Computed values

Compound & Case & Functional & Remark & Result \\
\hline
α-cristobalite SiO$_2$(101) slab carrying 4.9 OCH$_3$ per nm² of surface & S atom (in C2H5S; bonded to C, and to C of the surface; accepting an H bond from O) of reacted EtSH (split into C3H8S (with CH3 from the slab, with no bond to the surface) and H (on O)), θ = 0.61 nm⁻² & HSE06 ΔSCF on r²SCAN+rVV10 geometries & not checked against measurements; other products may be lower & core-level S 2p3/2 binding-energy shift (relative to S bonded to H and C in gaseous EtSH) -1.06 eV \\
OH-terminated amorphous HfO$_2$ (6.7 OH nm⁻²) & S atom (in a molecule with no bond to the surface; bonded to 3 O and C) of intact adsorbed MeSO3H, θ = 0.84 nm⁻² & PBEsol ΔSCF on r²SCAN+rVV10 geometries & not checked against measurements; one small patch, and a learned potential made the glass; at best metastable, as a reacted form is lower & core-level S 2p3/2 binding-energy shift (relative to S bonded to 3 O and C in gaseous MeSO3H) -1.66 eV \\